First-principles data

compound & system & method & remark & result \\
\hline
pristine (100) surface of TiN & reaction [C5H4N]* + Hf(NMe2)4 → NMe2* + [C5H4N]Hf(NMe2)3* (Hf(NMe2)4 = tetrakis(dimethylamido)hafnium) at a full inhibitor layer of pyridine (bound by pyridine → C5H4N* + ½ H2; 4.5 per nm²), surface cell area 1.78 nm² & optB88-vdW//r2SCAN+rVV10 & not checked against measurements; from a constrained structure, not a true saddle & transition-state energy (relative to the separated reactants) 5.09 eV; activation barrier (from the adsorbed state) 5.95 eV \\
third transition state in the aqueous cleavage of the Ge-Ge bond of Ge(GeH3)(SiH3)(OH)-GeH3 (a cluster model of SiGe) by OH⁻ & 3 further explicit waters, etchant at 1 mol/L, associative path; at this point: H transfer & ωB97M-V/SMD//B3LYP-D4 & - & intrinsic atomic orbital charge on the central Ge 0.86 e; intrinsic atomic orbital charge on the leaving Ge -0.05 e \\
monoclinic HfO2 & Ta at the Hf position, μ_tot(q = 0) = 1 μB, μ_tot(q = -1) = 2 μB & DD-r2SCAN & such values missed their lab check & relaxation energy (charge 0, from the geometry of charge -1) 0.90 eV; Huang Rhys factor (charge 0, from the geometry of charge -1) 16; effective phonon energy (charge 0, along the 0/-1 configuration coordinate) 48 meV; relaxation energy (charge -1, from the geometry of charge 0) 0.83 eV; Huang Rhys factor (charge -1, from the geometry of charge 0) 15; effective phonon energy (charge -1, along the 0/-1 configuration coordinate) 46 meV \\
the reaction CH3NH2* → CH2NH2* + H* on Si-terminated ZrSi2(021) (axes c < a < b) & - & rev-vdW-DF2 & not checked against measurements & reaction energy (each species adsorbed separately) -0.67 eV \\
Au_Ti substitutional defect in amorphous TiSi & arithmetic mean over sites & PBEsol on r2SCAN geometries & not checked against measurements; a learned potential made the glass; some hops differ from the host atom's; only 1 site gave a value; sites were chosen for an easy hop of the host's atom & binding energy to a neighbouring Ti vacancy (positive if they attract) 0.56 eV; activation energy of the vacancy hop relative to Ti's own (barrier difference less binding) -0.56 eV \\
reaction Ru(C6H6)(chd)* → Ru(C6H6)* + chd* on Ru(0001) precovered with 7.5 H per nm² & 1.59 nm² cell, chd: 1,3-cyclohexadiene & RPBE//rev-vdW-DF2 & only an estimate, as no saddle converged & energy of the transition state relative to the gas-phase reactant 3.81 eV \\
Al at the Σ7 (321)[-111] symmetric tilt grain boundary in fcc Cu & substituting for Cu, 4.18 solute atoms per nm² & DFT (r2SCAN) & - & shortest Al-Cu distance 2.49 Å; Bader charge of the Al solute 1.52 e; expansion normal to the boundary, relative to the clean one 0.06 Å \\
anatase (TiO2) & Ru at the Ti position & DFT (r2SCAN) & - & distance from the Ru atom to its nearest neighbour, O (charge 0) 1.95 Å; displacement of the Ru atom from the lattice site (charge 0) 0.00 Å; distance from the Ru atom to its nearest neighbour, O (charge -1) 1.97 Å; displacement of the Ru atom from the lattice site (charge -1) 0.05 Å; distance from the Ru atom to its nearest neighbour, O (charge -2) 2.00 Å; displacement of the Ru atom from the lattice site (charge -2) 0.16 Å \\